| Crystal | Symmetry | System | Functional | Remark | Result |
|---|---|---|---|---|---|
| SrCu9Zn4 | I4/mcm, tetragonal | - | r²SCAN | - | electron-phonon resistivity at 300 K 10.8 uOhm cm |
| SrLaAl3O7 | Cmm2, orthorhombic | temperature: 600 | Boltzmann equation in r2SCAN | - | average κL (r2SCAN, 600 K) 1.91 W/(m·K); lattice thermal conductivity along the least conductive direction at 600 K (BTE, r2SCAN) 1.54 W/(m·K); ratio of maximum to minimum directional lattice thermal conductivity at 600 K from the Boltzmann transport equation with the r2SCAN functional 1.45; mean ratio of phonon line width to phonon frequency at 600 K (DFT-BTE, r2SCAN) 4.90 %; coherence fraction κC/(κP + κC) at 600 K from r2SCAN BTE calculations 41.00 % |
| HgCdTe2 | P3m1, trigonal | - | Boltzmann equation in r2SCAN | - | average κL at 300 K (BTE, r2SCAN) 1.15 W/(m·K); lattice thermal conductivity along the least conductive direction at 300 K (BTE, r2SCAN) 1.09 W/(m·K); ratio of maximum to minimum directional lattice thermal conductivity at 300 K from the Boltzmann transport equation with the r2SCAN functional 1.10; mean ratio of phonon line width to phonon frequency at 300 K (DFT-BTE, r2SCAN) 5.70 %; coherence fraction κC/(κP + κC) at 300 K from r2SCAN BTE calculations 6.00 % |
| Mg4VO5 | C2/m, monoclinic | - | r2SCAN+U | without scattering by spins | r2SCAN+U phonon thermal conductivity in the a direction at 300 K from Boltzmann transport theory 27.56 W/(m·K); lattice thermal conductivity along the c axis at 300 K (BTE, r2SCAN+U) 25.74 W/(m·K); average κL at 300 K without isotope scattering (r2SCAN+U, phonon BTE) 30.31 W/(m·K) |